crystal, symmetry, method, width of hyperbolic range [eV], mean interband ε2 from 800 to 2500 nm
HfZrNi2, Amm2, r2SCAN, 0.00, 45